DFT results

Q: What does r2SCAN+SOC give for a (110) slab of AuPt2Fe (#123) (3.9-Å-thick slab)?
A: The density of states N(E) averaged over approximately E_F ± 0.2 eV is 0.754 states/eV per atom, the highest spin moment of any atom is 3.417 μ_B and the magnitude of the largest atomic orbital magnetic moment is 0.097 μ_B.

Task: estimate the PBEsol+DMFT result for substitutional manganese on the tantalum site in GaTa2C MAX phase (1/16 substitution).
Answer: maximum PM-phase persistent d-shell moment 2.616 μ_B and instantaneous d-shell moment (maximum over sites) 3.076 μ_B

Q: What does PET-OMat-S (machine-learned potential) give for Ti3CrZr2 (#194)?
A: The elastic stiffness constant C11 is 138.9 GPa, the elastic stiffness constant C12 is 72.01 GPa, the elastic stiffness constant C13 is 94.87 GPa, the elastic stiffness constant C33 is 136.4 GPa, the elastic stiffness constant C44 is -12.40 GPa and the ω_max(Γ) of the simulation cell is 270.9 1/cm.

Task: estimate the rSCAN result for L12 Ru3Nb.
Answer: density of states N(E) averaged over approximately E_F ± 0.4 eV 1.073 states/eV per atom

Q: What does DFT-PBEsol give for the (110) surface of Mg3ZrPt2 (Pmc21) (11.2 Å film)?
A: The surface formation energy is 1.51 J/m2.

Q: What does DFT-r2SCAN give for a (110) slab of ordered Ba0.8Sr0.2Au (#123) (5.5-Å-thick slab)?
A: The surface formation energy is 0.47 J/m2.

Task: estimate the DFT-r2SCAN result for ordered Fe3Ga2Si1.5Ge2.5 (#38).
Answer: calculated density 7.500 g cm⁻³, mean NN distance 2.396 Å, a-axis length 10.28 Å, unit-cell parameter b 3.658 Å, unit-cell edge length c 12.50 Å and average distance d_avg from Si to the 7 nearest atoms 2.438 Å

Task: estimate the DFT-r2SCAN result for substitutional gallium on the germanium site in Ru4Ca3Ge4 (#217) (1/12 substitution).
Answer: a-axis length 7.564 Å, average distance from the impurity site to the 4 nearest atoms 2.495 Å and per-atom volume change ΔV/V_0 0.183 %

Task: estimate the DFT-PBEsol result for Mg4AgIn5 (P4/mmm).
Answer: V/N 21.9 A^3/atom

Task: estimate the DFT-r2SCAN result for substitutional antimony on the tin site (site 2 of 3) in Sn6Cu5Au (#164) (5.56% Sb substitution).
Answer: density of states N(E) averaged over approximately E_F ± 0.4 eV 0.309 states/eV per atom

Task: estimate the DFT (LDA) result for a (11-20) slab of Cu2MgCaP2 (#164) (7.9-Å-thick slab).
Answer: theoretical minimum direct band gap 0.274 eV

Q: What does r2SCAN+SOC give for a neutral missing indium atom (4-fold site) in ordered In1.5Ga1.5S4 (#44) (28-atom host supercell)?
A: The density of states N(E) averaged over approximately E_F ± 0.4 eV is 0.108 states/eV per atom.

Task: estimate the DD-RSH-CAM result for CdLiRbTe2 (#119).
Answer: theoretical band gap 2.77 eV

Q: What does DFT (LDA) give for a neutral missing germanium atom in Cu2GeSTe2 (#8) (30-atom host supercell)?
A: The density of states N(E) averaged over approximately E_F ± 0.4 eV is 0.471 states/eV per atom.

Task: estimate the DFT-HSE06 result for AlAgNiTi3 (#139).
Answer: density of states N(E) averaged over approximately E_F ± 0.4 eV 0.713 states/eV per atom

Task: estimate the r2SCAN+SOC result for the (111) surface of RhPt3 (Pm-3m) (9.0 Å film) (remark: doubtful: it includes the strain energy of another functional's geometry).
Answer: surface formation energy 1.81 J/m2

Q: What does r2SCAN+SOC give for Ta substituting for V (site 2 of 4) in Nb3V8Al (P3m1) (1 in 24) (remark: doubtful: it includes the strain energy of another functional's geometry)?
A: The substitutional energy is 0.36 eV.

Q: What does DFT-r2SCAN give for a (10-10) slab of VHf2N3 (#164) (5.4-Å-thick slab) (remark: doubtful)?
A: The mean NN distance is 2.015 Å, the distance between the top and bottom atomic planes of the slab is 4.216 Å and the shortest nearest-neighbor distance is 1.845 Å.

Q: What does DFT-r2SCAN give for a (11-20) slab of ScLaSe2 (#166) (7.9-Å-thick slab)?
A: The surface formation energy is 0.91 J/m2.

Q: What does DFT-r2SCAN give for a (110) slab of ZnNi2Mo (approximately 7 Å thick, with Ti on the outermost Mo sites)?
A: The workfunction is 4.32 eV.

Task: estimate the DFT-PBEsol result for YLa3O6 (#8).
Answer: conduction-band effective mass 1.24 m₀

Q: What does DFT-HSE06 give for a neutral Cu vacancy in TiAgCu4 (F-43m) (24-atom cell)?
A: The density of states N(E) averaged over approximately E_F ± 0.4 eV is 0.411 states/eV per atom.

Q: What does r2SCAN+SOC give for neutral antisite strontium on the barium sublattice in MgSr2Ba (#12) (relative to the pure elements, supercell of 32 atoms) (remark: doubtful: it includes the strain energy of another functional's geometry)?
A: The formation energy E_f is 0.07 eV.

Task: estimate the HSEsol result for L21 Co2MnSi.
Answer: density of states N(E) averaged over approximately E_F ± 0.4 eV 0.256 states/eV per atom, spin polarization around the Fermi energy 37.29 % and highest spin moment of any atom 3.439 μ_B
In experiments on Co2MnSi (Fm-3m), the ordered moment is 3.57 μB (Heusler, for Mn).